Computed values

ScNi2Ga on Ga2AsP(001) by r2SCAN meta-GGA → interfacial energy 0.20 J m⁻²
film of erbium on Cd2SeTe(001) by r2SCAN meta-GGA → interfacial energy -2.79 J m⁻²
film of trinickel boride on AlGaAs2(001) by r2SCAN meta-GGA → interfacial energy 1.16 J m⁻²
Au5Sn on 3C-SiC(110) by r2SCAN meta-GGA → interfacial energy 1.79 J m⁻²
film of Hf2Ga3 on gallium nitride (0001) by r2SCAN meta-GGA → interfacial energy 0.04 J m⁻²
film of ScGa2 on diamond(001) by r2SCAN meta-GGA → interfacial energy 3.50 J m⁻²
film of Nb3Ga2 on zinc oxide (10-10) by r2SCAN meta-GGA → interfacial energy 1.25 J m⁻²
film of ruthenium aluminide on gallium arsenide (110) by r2SCAN meta-GGA → interfacial energy 1.26 J m⁻²